{"compound": "bare W(100)", "system": "recoil ejection of W from the surface, kick along the outward normal to the W atom, which has 9 W-W bonds to the surface and is outermost, 0.80 nm² cell at 0 K, one trajectory after a recoil of 8.911 eV", "method": "r²SCAN molecular dynamics", "sphere-integrated magnetic moment on the W after 192.06 fs [Bohr magnetons]": 4.43, "sphere-integrated magnetic moment on the W after 246.06 fs [Bohr magnetons]": 4.53}